First-principles data

* In vacancy near the interface of pseudomorphic In₀.₅Ga₀.₅As on InP(001), depth 8.1 Å in In₀.₅Ga₀.₅As from interface 1, 4 As nearest neighbours: r²SCAN (remark: one site in one model; one charge is only metastable; the defect moves or rebonds away from this site; the same calculation in HSE06 missed its lab check) trap energy ET − EV for the 0/-1 transition, with respect to the In₀.₅Ga₀.₅As valence band -0.05 eV
* amorphous InGaZnO_x (In/Ga/Zn molar ratio 5/1/6), Zn atom (bonded to 5 O; 3.93 Å from the defect) at interstitial H (charge -1; as a hydroxyl; nearest metals Zn at 2.6 Å, In at 2.7 Å, Ga at 2.8 Å, Zn at 2.8 Å and In at 2.8 Å): HSE06 on r2SCAN geometries (remark: such values missed their lab check; a learned potential made the glass; it may ionize in a larger cell; metals trap two of the electrons, and in HSE06 such forms are almost never as stable as charge +1) zinc-67 quadrupolar coupling C_Q -11.1 MHz
* GaN(0001):Cl (3 Cl per 4 top Ga), ligand transfer Cl* + HCOOH → HCOO* + HCl, which hands HCOO to a top Ga atom (originally bonded to 3 N and 2 Cl), cell area 1.05 nm²: ωB97M-V//r2SCAN+rVV10 (remark: r2SCAN+rVV10 missed its lab check on barriers; a higher saddle may lie on the way; includes a rearrangement after desorption; the polar slab has an unscreened field) overall activation barrier including product desorption (maximum energy increase from any state to a subsequent one) 1.44 eV
* gas-phase dissociative ionization e⁻ + SbCl2(OSiMe3) → SbCl2⁺ + OSiMe3 + 2 e⁻: CCSD(T)//ωB97X-D3(BJ) (remark: not checked against measurements) thermodynamic energy threshold E_thr at 0 K 12.29 eV
* (303̄2)[12̄10] STGB in hcp Hf: RPBE (remark: the same calculation in r2SCAN missed its lab check; may depend on the cell's size) γGB 0.694 J/m²
* 4H-SiC in P6₃mc, #186, pair made of a substitutional magnesium impurity at the silicon site and a substitutional boron impurity at the carbon site (Mg_Si–B_C), 4H polytype, charge -2, spin 1/2, on the quasi-cubic site of C and the quasi-cubic site of Si, about C3v symmetry, nucleus: C with 4 Si at 1.86 to 1.92 Å, 2.95 Å from the atom with the most spin, mean of 3 alike: HSE06 ¹³C hyperfine tensor eigenvalue with the smallest absolute value 24.6 MHz, principal ¹³C hyperfine coupling constant of intermediate magnitude 25.1 MHz, largest-magnitude principal component of the carbon-13 HFC tensor 36.4 MHz, core-polarization contribution to the ¹³C isotropic hyperfine coupling constant -3.53 MHz
* TiSi₂ in Cmcm, #63, diffusion of interstitial boron, B kicks out Si and takes its lattice site en route: PBEsol on rescaled r2SCAN geometries (remark: not checked against measurements; one hop wasn't confirmed by a DFT saddle, so a barrier may be higher; reaching this path from the most stable site may cost more) activation energy for migration in the (010) plane neglecting zero-point energy 1.47 eV, diffusion barrier in the (010) plane with r2SCAN zero-point correction 1.43 eV
* layered perovskite Sr₅Ti₄O₁₃ (Ruddlesden-Popper) with 1 La in place of Sr and 1 Sc in place of Ti for every 2 formula units, lowest-energy ordering found, stress-free, space group P1, RP reference cell with a ≤ b: PBEsol (remark: not checked against measurements; the cell is polar, so this may be a frozen ferroelectric's response; includes local shifts around the defects) ionic dipole moment per unit volume from formal charges 5.2 μC/cm²
* bare Ta(110) substrate, ordered monolayer of the carboxylic acid C19H38O2 (R-COOH → RCOO* + ½ H2, R = octadecyl): optB88-vdW on rev-vdW-DF2 geometries (remark: this kind of calculation missed its lab check; at one density or more, a carboxylate has bent over, and binds through its carbon too) grafting density giving the lowest per-molecule energy (of 3.72, 4.35 and 5.21) 3.72 molecules/nm²
* hydroxylated α-quartz SiO₂(101̄0) with 7.6 vicinal silanols nm⁻², etch step (*O)3Si(OH) + HF(g) → (*O)2SiF(OH) + *OH (HF breaking the Si-O back bond), in-plane cell area of 1.31 nm²: r2SCAN+rVV10 (remark: charges from the smooth valence density) AIM atomic charge of the reacting O at the TS geometry -1.54 e, AIM atomic charge of the reacting Si at the TS geometry 3.24 e, AIM atomic charge of the reacting F at the TS geometry -0.83 e, AIM atomic charge of the reacting H at the TS geometry 0.70 e
* adsorbate-free Au(111), band of the rock of CH3 bonded to Si (mixed with the antisymmetric Si-C stretch of CH3 bonded to Si; the 2nd highest in wavenumber of 3 such; 2 modes per cell) at the reacting site after the step SiMe3(NMe2) → SiMe3* + NMe2*, simulation cell of 1.2 nm²: r2SCAN+rVV10 (remark: the real surface's full reconstruction is left out; the product may have lower forms) fraction of the band's vibrational character from the assigned motion 54 %
* surface step Al(CH₃)₃* → Al(CH₃)₂* + CH₃* on NiAl(110), aluminum/nickel-terminated, precovered by 1.2 iPr-dad per nm², 1.64 nm² cell, iPr-dad: 1,4-diisopropyl-1,4-diazabutadiene: harmonic transition-state theory on optB88-vdW//rev-vdW-DF2 (remark: the same calculation in rev-vdW-DF2 missed its lab check on clean surfaces' barriers) log10(kf/s⁻¹) at 200 °C 9.5, log10(kf/s⁻¹) at 300 °C 10.0, log10(kf/s⁻¹) at 400 °C 10.4, lg(k_rev/s⁻¹) at 300 °C, site-normalised, unit coverages 10.5, log10 γ (reaction probability per gas-phase collision with the surface, no blocking by the layer, 300 °C) 0.0
* hydrogen-covered AlN(0001), neutral Y atom on Al's site, 3/4-monolayer H on the top-layer atoms, 1.00 nm² in-plane cell: r2SCAN+rVV10 (remark: includes a rearrangement of the surface) mean length of the Y atom's bonds to the host (in the top atomic layer (a covered site)) 2.31 Å, mean length of the Y atom's bonds to the host (in the top atomic layer (a threefold site)) 2.29 Å, mean length of the Y atom's bonds to the host (in the third atomic layer) 2.21 Å, mean length of the Y atom's bonds to the host (in the fifth atomic layer) 2.19 Å
* the reaction Ni(tmeda)(C2H5)Cl* → Ni(tmeda)(C2H4)Cl* + H* on Al-terminated Ni2Al3(10-11), tmeda: tetramethylethylenediamine: harmonic transition-state theory on optB88-vdW//rev-vdW-DF2 (remark: the same calculation in rev-vdW-DF2 missed its lab check on barriers; a bond is so stretched that an adsorbate may be little more than its pieces; a pose with a barely broken bond is lower; further bonds break past the saddle) log10(kf/s⁻¹) at 200 °C -2.1, log10(kf/s⁻¹) at 300 °C 0.5, log10(kf/s⁻¹) at 400 °C 2.3
* Mo(110), with half a layer of O in threefold hollows (2×1), one impact of a neutral 15 eV Ar atom, incident along the normal, on a line that passes 0.97 Å from Mo 0.1 Å below the top and 1.70 Å from Mo at the top, slab at 0 K, depths below the host's highest atom, negative above it: r2SCAN molecular dynamics (remark: one trajectory, not a mean) net potential-energy increase ΔEp after 1.3 fs -0.03 eV, net potential-energy increase ΔEp after 8.9 fs -0.02 eV, net potential-energy increase ΔEp after 16.6 fs 0.22 eV, net potential-energy increase ΔEp after 24.4 fs 1.41 eV, net potential-energy increase ΔEp after 33 fs 7.24 eV, net potential-energy increase ΔEp after 37.4 fs 9.95 eV
* HF attack on a Hf(OH)₃-OHf(OH)₃ cluster representing HfO₂ with Hf–O bond rupture in aqueous medium, 2 extra explicit H2O, [etchant] = 1 M, incoming ligand coordinates to the metal first: PBE0-D3(BJ)/SMD//B3LYP-D4 (remark: this method missed its lab check; the metal has fewer neighbors than in many solids, so may react far more easily than its film; the metal may hold too few waters; ωB97M-V's barriers on metals are below measured ones; forms with a further bridge, which can be much lower, were left out) ΔG‡ at 25 °C (maximum rise in G from the reactants or any prior minimum) 44.3 kJ mol⁻¹, log10 of the pseudo-first-order Eyring rate constant per bond in s⁻¹ at 25 °C and 1 mol/L etchant 5.0
* β-Si₃N₄ (101̄0) surface without adsorbates, Si atom (in SiH3; bonded to 3 H, and to N of the surface) of reacted SiH4 (split into SiH3 (on N) and H (on Si)), at a coverage of 0.76/nm²: HSE06 ΔSCF on r2SCAN+rVV10 geometries (remark: not checked against measurements; other products may be lower) Si 2p3/2 CLS relative to Si coordinated to 4 H in an isolated SiH₄ molecule -0.56 eV
* an O vacancy with added F near the interface of amorphous HfO2 on amorphous Al2O3, 1.9 Å into the amorphous HfO2 from interface 1: r²SCAN (remark: one site in one model; not checked against measurements) energy required to remove the F atom to a free neutral atom at fixed defect charge 0 6.90 eV, energy required to remove the F atom to a free neutral atom at fixed defect charge -1 6.76 eV, binding energy of F relative to a free F atom (positive if bound), Fermi level at the CBM of amorphous HfO₂ 6.06 eV
* neutral aqueous hydrolysis of Ti(OH)F₂–OTi(OH)₃ (a cluster mimicking TiO₂) at the Ti–O bond, pure-water hydrolysis, 3 explicit water molecules added: PBE0-D3(BJ)/SMD//B3LYP-D4 (remark: this method missed its lab check; the change with temperature is unreliable; the metal has fewer neighbors than in many solids, so may react far more easily than its film; the metal may hold too few waters; ωB97M-V's barriers on metals are below measured ones; forms with a further bridge, which can be much lower, were left out) log10(k_Eyring/s⁻¹) per bond at 80 °C in pure water 7.5, log10(k_Eyring/s⁻¹) per bond at 160 °C in pure water 6.7
* (2×1)-reconstructed Si(100) surface with each dimer capped by one OH and one H and all OH on the same side of the row, band of the bend of OH bonded to Si (mixed with the Si-O stretch of OH bonded to Si; motion of the slab's own bonds; one mode per cell) at the reacting site after the step O-H* + O-MoO2Cl* → (O)2MoO2* + HCl (earlier: MoO2Cl2 binds at O-H and loses Cl as HCl), simulation cell of 1.2 nm²: PBEsol (remark: not checked against measurements; the product may have lower forms) infrared intensity per cell for polarization perpendicular to the surface 8.4 km/mol
* Al(dmap)Cl2 adsorbed on Al/Cu-terminated η2-CuAl(001) (axes b < c < a), dmap: 1-dimethylamino-2-propoxide: detailed balance with unit sticking on optB88-vdW//rev-vdW-DF2 (remark: the same calculation in rev-vdW-DF2 missed its lab check on binding energies) log10(k_des/s⁻¹) at 200 °C -3.2, log10(k_des/s⁻¹) at 300 °C 0.6, log10(k_des/s⁻¹) at 400 °C 3.2
* Zn₄SeS₃ in P4̄3m, #215, substitutional boron impurity at the sulfur site (B_S), chemically ordered alloy: r²SCAN (remark: the spin is unsure; this charge state isn't settled) B site-projected magnetic moment inside the PAW augmentation sphere, defect charge 0 0.28 μB, B site-projected magnetic moment inside the PAW augmentation sphere, defect charge -2 0.26 μB
* Mo3Si in Pm-3n, Ca migration by the vacancy mechanism, on Mo's site, paired with a vacancy of Mo: r²SCAN (remark: not checked against measurements; activation energies built on it missed their lab check) energy barrier for migration parallel to [010] 4.27 eV, upper bound on the barrier to 3D long-range migration, Em 4.47 eV, peak energy of the highest impurity–vacancy exchange step, measured from the most strongly bound impurity–vacancy pair 4.27 eV
* hydroxylated hexagonal La₂O₃(0001) (10.0 OH nm⁻²), reaction OH* + aniline → NHPh* + H2O (surface group's replacement), surface supercell of 1.20 nm²: RPBE//r2SCAN+rVV10 (remark: not checked against measurements; a higher saddle may lie on the way; the barrier may be largely the molecule's release from another site; the product isn't quite the equation's; the saddle covers only part of the step; the saddle may be that of another motion) transition-state energy relative to the separated reactants 1.20 eV, activation energy of the reverse reaction starting from the adsorbed products 0.25 eV
* amorphous InGaZnO4 with 6.9 OH per nm², band of the rock of CH3 bonded to Al (the higher in wavenumber of 2 such; 2 modes per cell) at the reacting site before the step O-H* + O-AlMe2* → (O)2AlMe* + CH4 (earlier: AlMe3 monomer binds at O-H and loses Me as CH4), 1.2 nm² cell: PBEsol (remark: not checked against measurements; one small patch, and a learned potential made the glass) infrared intensity per cell for polarization perpendicular to the surface 28 km/mol
* aqueous cleavage of the Si-O bond of Si(CH₂OH)(OH)₂-OSiH₃ (a cluster model of a low-k film or a silane's monolayer) by F⁻, 1 M etchant, 3 more waters treated explicitly, associative channel: ωB97M-V/SMD//B3LYP-D4 (remark: this method missed its lab check; the change with temperature is unreliable) ΔG‡ at 80 °C (maximum rise in G from the reactants or any prior minimum) 67.7 kJ mol⁻¹, log10 of the pseudo-first-order Eyring rate constant per bond in s⁻¹ at 80 °C and 1 mol/L etchant 2.9
* gaseous IrO4, name: iridium tetroxide: CCSD(T)//ωB97X-D3(BJ) (remark: not checked against measurements; a large triples correction; this method's vertical and adiabatic electronic energies are in an impossible order, so at least one is poor) ionisation energy (vertical) 9.61 eV, IE_ad 9.75 eV
* fluorine-terminated m-HfO₂(001) with a bridging F density of 7.6 nm⁻², surface Hf atom (bonded to 4 O and 2 F, and to S of the adsorbate; 1.0 Å below the adsorbate-free surface's top heavy atom) beside intact adsorbed EtSH, at a coverage of 0.95/nm²: r2SCAN+rVV10 (remark: one of several forms of this termination; the surface is metastable, as it has a lower form) Hf-O bond length (min) 1.94 Å, longest Hf-O bond distance 2.25 Å, Hf-F bond length (min) 2.10 Å, longest Hf-F bond distance 2.17 Å, hafnium–sulfur bond distance to the adsorbate 2.75 Å
* AlCl₃ on Al/Ru-terminated RuAl(110): detailed balance with unit sticking on r2SCAN+rVV10//rev-vdW-DF2 (remark: the same calculation in rev-vdW-DF2 missed its lab check on binding energies; the slab's lower magnetic state isn't used) log10(k_des/s⁻¹) at 200 °C -10.5, log10(k_des/s⁻¹) at 300 °C -5.9, log10(k_des/s⁻¹) at 400 °C -2.7
* GaAlAs2 (P-4m2) with Be on 12.5% of the Al sites (1.4×10²¹ cm⁻³), ordered alloy, periodic array of neutral dopants, at the undoped r2SCAN lattice: r²SCAN (remark: the same calculation in HSE06 missed its lab check) change in conductivity effective mass on including SOC (pristine host, rigid-band model, same hole density) 19 %
* rhombohedral LaAlO₃, substitutional cobalt impurity at the aluminum site (Co_Al), overall spin moment 2 μB when the defect charge is 0, 3 μB when it is -1, metastable arrangement when it is 0: HSE06 (remark: a lower electronic state was found) total mass-weighted distortion ΔQ (0/-1) 1.73 amu^½ Å, ΔR_max between charge states 0 and -1 0.13 Å
* bare MgO(100) facet, reaction NH3 → NH2* + H* (dissociative adsorption), surface supercell of 1.41 nm²: ωB97M-V//r2SCAN+rVV10 (remark: r2SCAN+rVV10 missed its lab check on barriers; the products lie above the transition state; the saddle covers only part of the step; the saddle may be that of another motion) ΔE‡ (from the start of the path) 0.03 eV, transition-state energy relative to the separated reactants -0.27 eV